Compound  Symmetry  Case  Functional  Remark  Result
ScSeS  P-1  neutral Se vacancy, 36-atom cell, from the pure elements  r2SCAN meta-GGA  -  energy of formation 0.1 eV
Ga2Se3  C2/m  sheet, 1 layer  r2SCAN meta-GGA  -  electron affinity (EA) 3.8 eV
Cu₂CaGe  P6₃/mmc, No. 194  (10-10) surface plane, 10.7 Å film  r2SCAN meta-GGA  -  WF 3.2 eV
AlMg₃Ba₂  R-3m, No. 166  neutral vacancy on the Al sublattice, 24-atom cell, from the pure elements  GGA-PBEsol  -  energy of formation 0.9 eV
Rb₄OBr₂  I4/mmm, No. 139  (001) surface plane, 8.5 Å film  DFT-LDA  -  electron affinity (EA) 1.3 eV
Mg5LaAg4  P4/mmm  (101) surface, 9.7 Å film  HISS  doubtful: it includes the strain energy of another functional's geometry  surface energy 0.9 J/m²
PdNiIn3  P-3m1  (11-20) surface, 8.9 Å film  GGA-PBEsol  -  WF 4.4 eV
Sc₂O  -  (101)-oriented film, about 12 Å thick, with Ga for the outermost Sc  HISS+SOC  -  WF 3.5 eV
ZnBeS₂  I-42d, No. 122  -  HSE06 hybrid DFT  -  computed band gap Eg 4.2 eV
Ir₂BaB₂  I4/mmm, No. 139  (101) surface plane, 7.4 Å film  GGA-PBEsol  -  electronic density of states near the Fermi level (within about 0.2 eV) 0.474 states/eV per atom
Al₆NiCo  R3m, No. 160  -  GGA-PBEsol  -  electronic density of states near the Fermi level (within about 0.2 eV) 0.695 states/eV per atom; electron spin polarization in an energy window around EF -32.64 %; highest spin magnetic moment among all atomic sites 1.222 Bohr magnetons
CdMgSSe  Pm, No. 6  neutral vacancy on the Se sublattice (next to 3 Cd and 1 Mg), 32-atom cell, from the pure elements  DFT-LDA  doubtful: it includes the strain energy of another functional's geometry  energy of formation 3.2 eV
SnGe3  P2/m  (100) surface, 20.5 Å film, hydrogen-capped  GGA-PBEsol  -  electronic density of states near the Fermi level (within about 0.2 eV) 0.031 states/eV per atom
Al₄Ni₂MoNb  P-4m2, No. 115  neutral Mo antisite on the Al site (next to 4 Al, 2 Mo, 2 Nb and 4 Ni), 32-atom cell  r2SCAN meta-GGA  -  electronic density of states near the Fermi level (within about 0.4 eV) 0.814 states/eV per atom
PbPd₂Sc₂  P4/mbm, No. 127  In-on-Pb substitution, 1 in 6  HSE12s  -  electronic density of states near the Fermi level (within about 0.4 eV) 0.448 states/eV per atom
NbGaO₄  P2/c, No. 13  (001) surface plane, 12.4 Å film  HISS+SOC  -  computed band gap Eg 5.1 eV